Formula & Space group & System & Theory & Result \\
\hline
Mn$_2$Fe$_3$Ge & P6$_3$/mmc & - & HSE06 & density of states N(E) averaged over approximately E$_F$ ± 0.4 eV 0.488 states/eV per atom; spin polarization near the Fermi level -40.66 %; largest atomic spin magnetic moment 4.134 Bohr magnetons \\
Co$_6$NiTa$_2$Si$_2$ & P3m1 & - & BEEF-vdW & density of states N(E) averaged over approximately E$_F$ ± 0.4 eV 0.968 states/eV per atom \\
MgPd$_4$Zn$_2$Ga & Cmmm & under 4 GPa & BEEF-vdW & density of states N(E) averaged over approximately E$_F$ ± 0.4 eV 0.311 states/eV per atom \\
Zr4ZnCdN & P-1 & - & SOGGA & density of states N(E) averaged over approximately E$_F$ ± 0.4 eV 0.780 states/eV per atom \\
Ti$_2$As & Pnma & - & PBEsol & density of states N(E) averaged over approximately E$_F$ ± 0.4 eV 0.829 states/eV per atom \\
Co$_2$Al$_5$ & P6$_3$/mmc & biaxially strained by +1.6% in the (11$\bar{2}$0) plane, cell otherwise fixed & r2SCAN & density of states N(E) averaged over approximately E$_F$ ± 0.4 eV 0.263 states/eV per atom; strain energy per atom 6.866 meV atom⁻¹; mean in-plane stress σ$_∥$ (positive = tensile) 4.991 GPa \\
ordered Hf$_{0.5}$Ti$_{0.5}$Tl$_2$Al$_3$ & I$\bar{4}$2m & - & r2SCAN & density of states N(E) averaged over approximately E$_F$ ± 0.4 eV 0.417 states/eV per atom \\
HfTaNb$_2$S$_8$ & C2/m & biaxially strained by +3% in the (100) plane, cell otherwise fixed & HSE06+D3(BJ) & density of states N(E) averaged over approximately E$_F$ ± 0.4 eV 0.328 states/eV per atom \\
Nb$_4$ZrSTe$_9$ & Cm & - & HSE06 & density of states N(E) averaged over approximately E$_F$ ± 0.4 eV 0.293 states/eV per atom \\
CoPt$_3$Al$_{12}$ & P4/mmm & biaxially strained by -2.25% in the (001) plane, cell otherwise fixed & PBEsol & density of states N(E) averaged over approximately E$_F$ ± 0.4 eV 0.397 states/eV per atom; mean in-plane stress σ$_∥$ (positive = tensile) -8.431 GPa \\
ordered FeCo$_2$In$_{0.75}$Ga$_{0.25}$ & Pm$\bar{3}$m & - & r2SCAN & density of states N(E) averaged over approximately E$_F$ ± 0.4 eV 0.620 states/eV per atom; spin polarization near the Fermi level -40.31 %; largest atomic spin magnetic moment 3.081 Bohr magnetons \\
Cr6SnSi & P-3 & - & HSEsol & density of states N(E) averaged over approximately E$_F$ ± 0.4 eV 0.550 states/eV per atom \\
Nb$_3$VCr$_2$Co$_2$ & Cmcm & - & HSE12s & density of states N(E) averaged over approximately E$_F$ ± 0.4 eV 0.461 states/eV per atom \\
C$_2$H$_6$Cu & P2$_1$/c & - & rVV10 & density of states N(E) averaged over approximately E$_F$ ± 0.4 eV 0.095 states/eV per atom \\
Ir$_7$Co & I4/mmm & - & HSE06 & density of states N(E) averaged over approximately E$_F$ ± 0.4 eV 0.654 states/eV per atom; largest atomic spin magnetic moment 2.428 Bohr magnetons \\
FeSnPb & Ima2 & spins ferromagnetic & HSE06 & density of states N(E) averaged over approximately E$_F$ ± 0.4 eV 0.376 states/eV per atom; spin polarization near the Fermi level -11.67 %; largest atomic spin magnetic moment 3.088 Bohr magnetons \\
PtNiGe2 & Pm & +2.4% biaxial strain in the (100) plane & PBEsol & density of states N(E) averaged over approximately E$_F$ ± 0.4 eV 0.307 states/eV per atom; strain energy per atom 11.01 meV atom⁻¹; mean in-plane stress σ$_∥$ (positive = tensile) 4.881 GPa \\
Nb$_4$Si$_4$BiSb$_3$ & I4mm & - & PBEsol & density of states N(E) averaged over approximately E$_F$ ± 0.4 eV 0.236 states/eV per atom \\
AgAu$_8$In$_3$ & R3m & - & r2SCAN & density of states N(E) averaged over approximately E$_F$ ± 0.4 eV 0.400 states/eV per atom \\
PdSe2 & Pa-3 & at 6 GPa & AM05 & density of states N(E) averaged over approximately E$_F$ ± 0.4 eV 0.541 states/eV per atom \\
Cu$_2$CdSiTe$_4$ & Aem2 & - & BEEF-vdW & density of states N(E) averaged over approximately E$_F$ ± 0.4 eV 0.294 states/eV per atom \\
Hf$_2$ZrNbS$_8$ & P3m1 & under 4 GPa & HSE06+D3(BJ) & density of states N(E) averaged over approximately E$_F$ ± 0.4 eV 0.159 states/eV per atom \\
NbWZr$_2$S$_8$ & P3m1 & - & LDA & density of states N(E) averaged over approximately E$_F$ ± 0.4 eV 0.331 states/eV per atom \\
FeSi$_5$ & I4/mcm & -1% (001) biaxial strain & r2SCAN & density of states N(E) averaged over approximately E$_F$ ± 0.4 eV 0.452 states/eV per atom; strain energy per atom 2.652 meV atom⁻¹; mean in-plane stress σ$_∥$ (positive = tensile) -3.393 GPa \\